crystal, space group, system, method, work function Φ [eV]
manganese cobalt germanide (MnCoGe4), I4/m, (110)-oriented surface, r2SCAN, 4.8